| Crystal | System | Theory | Remark | Core-level Mo 3d5/2 binding energy (from the Fermi level, calibrated to one measured line) [eV] | Core-level Mo 3d5/2 binding-energy shift (relative to the substrate's own line) [eV] |
|---|---|---|---|---|---|
| bare Mo(110) | surface Mo atom (bonded to 10 Mo, and to N of the adsorbate; 0.1 Å above the adsorbate-free surface's top heavy atom; one of 2 alike) beside the adsorbed product of the step N2H4 → NHNH2* + H* (N2H4 dissociates at a bond to H), coverage 0.89 per nm² | PBEsol ΔSCF on r2SCAN+rVV10 geometries | the product may have lower forms | 227.75 | -0.14 |